Simulation summary

According to harmonic transition-state theory on r2SCAN+rVV10//rev-vdW-DF2, SiH₄* dissociation to SiH₃* + H* over Si-precovered, Si-terminated TaSi₂(101̄2) (11.8 adatoms/nm²) (A = 1.53 nm²) (remark: the same calculation in rev-vdW-DF2 missed its lab check on clean surfaces' barriers) has a log10(kf/s⁻¹) at 200 °C of 7.2, a log10(kf/s⁻¹) at 300 °C of 8.0, a log10(kf/s⁻¹) at 400 °C of 8.6, a log10 of the reverse rate constant in s⁻¹ at 300 °C, per site at unit coverages of -3.3 and a log10 of the reactive sticking coefficient at 300 °C of -3.6.

According to ωB97X-D3(BJ), the gas-phase proton-transfer reaction WOCl₄ + CH₃SH → WO(CH₃S)Cl₃ + HCl has a distance between the W and Cl atoms of the reacting bond in the first reactant of 2.28 Å, a Mayer's bond order for the reacting tungsten-chlorine bond in the first-listed reactant of 1.10, a q_Hirshfeld(W) in the first reactant of 0.69 e, a H–S bond length (reacting bond, second reactant) of 1.34 Å and a Mayer bond order in reactant 2 of the H–S bond involved in the reaction of 0.98.